Within DFT (r2SCAN), Si_Ni⁰ (site 3 of 3) in VCo4Ni3Si4 (#6) (24-atom cell) is found to have a density of electronic states g(E) within roughly 0.4 eV on either side of the Fermi level of 0.717 states/eV per atom.
Ti_Ga in zinc-blende GaBi (1 in 16) was studied in DFT (PBE), where its density of electronic states g(E) within roughly 0.4 eV on either side of the Fermi level equals 0.225 states/eV per atom and its DOS spin polarization near E_F equals 33.99 %.
Within DFT (PBE), MnFe2Ni2 (#107) is found to have a density of electronic states g(E) within roughly 0.4 eV on either side of the Fermi level of 1.380 states/eV per atom, a DOS spin polarization near E_F of 0.73 % and a maximum spin magnetic moment on a single atom of 2.330 μB.
Within rev-vdW-DF2, Nb5Ge3 (I4/mcm) is found to have a density of electronic states g(E) within roughly 0.4 eV on either side of the Fermi level of 0.448 states/eV per atom.